the fourth transition state in the aqueous oxidation of the Al-P bond of Al(OH)2(H2O)-PH2 (a cluster model of AlP) by H2O2 (3 further explicit waters, etchant at 1 mol/L, multistep oxidation; at this point: P-O forms, Al-P breaks, O-O breaks and H transfer) was studied in ωB97M-V/SMD//B3LYP-D4 (remark: probably too high, as this functional overestimates saddles with a long O-O bond), where its Al-P Wiberg bond order (bond to the leaving group) equals 0.21, its intrinsic atomic orbital charge on the central Al equals 1.46 e and its intrinsic atomic orbital charge on the leaving P equals 0.37 e.